Computed values

cupromolybdite (Cu$_{3}$Mo$_{2}$O$_{9}$) by r²SCAN => electron DOS effective mass 12 mₑ, CB effective density of states at room temperature 1e+21 cm⁻³, energy distance to the next-lowest conduction band with the same spin orientation 0.00 eV, valence-band hole effective mass 15 mₑ, hole DOS effective mass 12 mₑ, N$_{V}$ (300 K) 1e+21 cm⁻³
alluaudite-type NaMn$_{3}$(HPO$_{4}$)$_{2}$(PO$_{4}$) by r2SCAN+U => electron DOS effective mass 0.49 mₑ, CB effective density of states at room temperature 8.7e+18 cm⁻³, energy distance to the next-lowest conduction band with the same spin orientation 0.61 eV, valence-band hole effective mass 3.9 mₑ, hole DOS effective mass 5.3 mₑ, N$_{V}$ (300 K) 3.1e+20 cm⁻³
RbCaLaCl$_{6}$ [#163] by r2SCAN+rVV10 => electron DOS effective mass 44 mₑ, CB effective density of states at room temperature 7.3e+21 cm⁻³, gap to the next-higher conduction band 0.00 eV, valence-band hole effective mass 8.8 mₑ, hole DOS effective mass 17 mₑ, N$_{V}$ (300 K) 1.8e+21 cm⁻³
C$_{15}$H$_{14}$BrNO [#2] by r2SCAN+rVV10 => electron DOS effective mass 5.8 mₑ, CB effective density of states at room temperature 3.5e+20 cm⁻³, gap to the next-higher conduction band 0.11 eV, valence-band hole effective mass 6.1 mₑ, hole DOS effective mass 5.1 mₑ, N$_{V}$ (300 K) 2.9e+20 cm⁻³